Calculated properties

- Zn2SiO4 [I-42d]: r²SCAN+rVV10, averaged at 300 K mean hole mass 5.09 mₑ
- VAg2KO4 [I4/mcm]: r²SCAN+rVV10, without spin-orbit coupling, averaged at 300 K, over all directions mean hole mass 4.18 mₑ
- SnO5Se [C2/c]: r²SCAN+rVV10, averaged at 300 K mean hole mass 5.21 mₑ
- CdOHF [Pnma]: r²SCAN+rVV10, averaged at 300 K mean hole mass 1.81 mₑ
- PbGd15O24 [R-3]: r²SCAN, averaged at 300 K, over all directions mean hole mass 11.75 mₑ
- In2Ba6O9 [I4/m]: r²SCAN, averaged at 300 K, over all directions mean hole mass 3.21 mₑ
- Ga4BaO7 [P63/m]: r²SCAN, without spin-orbit coupling, averaged at 300 K, over all directions mean hole mass 2.57 mₑ